| Crystal | Space group | Theory | Remark | Result |
|---|---|---|---|---|
| C2Co3Mg2Pt3 | P-4m2 | r²SCAN | - | ΔHf -0.10 eV per atom |
| PtSe4W | P2/m | LDA | doubtful: it includes the strain energy of another functional's geometry | ΔHf -0.20 eV per atom |
| CuPt-ordered In2PAs | R3m | LDA | - | lowest ω_opt(Γ) (< 0 if imaginary) 46.71 cm^-1 |
| Bi2Mn3Zr3 | R32 | PBE | - | atomic volume 19.9 Å³ per atom |